Simulation summary

| Compound | Space group | System | Theory | Remark | Result |
|---|---|---|---|---|---|
| K2NiF4-type Sr2VO4 | - | tantalum at the vanadium position, sublattice concentration 1/5 | PBEsol+DMFT | - | largest lasting moment of a d shell in the paramagnet 1.058 μB; largest instantaneous moment of a d shell 1.671 μB |
| MoTe2 | - | Al substituting for Mo in a sheet, 25% Al | optB86b-vdW | - | net spin moment of the cell 1.042 μB; largest spin moment on one atom 0.253 μB |
| B4PAs2Sb | R3m, #160 | - | GGA-PBEsol | - | volume 14.1 Å³ per atom |
| Y6PAs5 | C2/m, #12 | neutral arsenic vacancy (site 2 of 3), 36-atom cell, chemical potentials of the pure elements | LDA | doubtful: it includes the strain energy of another functional's geometry | formation energy 3.60 eV |
| Co3Cu2Al8 | Cmmm, #65 | iridium at the cobalt position (8-fold site), sublattice concentration 1/6 | HSE06 | - | substitution energy -1.86 eV |
| HgP2 (0 0 1) | P4_32_12, #96 | d_slab = 9.8 Å | HSE06 | - | electron affinity 3.22 eV |
| CsSnFBr2 | P2_1/m, #11 | - | r²SCAN+D3(BJ)+SOC | - | electron effective mass 0.57 electron masses |
| ZrTa2WC4 | I-4m2 | - | r²SCAN+SOC | doubtful: it includes the strain energy of another functional's geometry | formation energy -0.57 eV per atom |